Sc4PdGa3 in P4/mmm; DFT-PBEsol (remark: without LO-TO splitting); maximum zone-center phonon frequency (no LO-TO splitting): 254 cm-1
Ag5ScY4 in P4/mmm, No. 123; DFT-r2SCAN; enthalpy of formation: -0.3 eV atom⁻¹